Calculations on CdCs2Ge in P-6m2, #187 with r²SCAN yield a formation energy of -0.04 eV/atom.
With r²SCAN, we obtain for Al3Ni5 in Im-3m, #229 a formation energy of -0.52 eV/atom.
Calculations on C4MoSc2V in P-6m2, #187 with r²SCAN yield a formation energy of -0.59 eV/atom.
Calculations on Pb2ZnF6 in Cmce with r²SCAN yield a formation energy of -2.58 eV/atom.
With r2SCAN+rVV10, we obtain for LiScTe2 in I-42d, #122 a formation energy of -1.17 eV/atom.
Calculations on RbCaBr3 in Pnma with GGA-PBE yield a formation energy of -1.97 eV/atom.
With r2SCAN+rVV10, we obtain for Br5Eu4P in C2/m, #12 a formation energy of -2.10 eV/atom.
Calculations on F3Nb2O2 in C2/c, #15 with r²SCAN yield a formation energy of -3.03 eV/atom.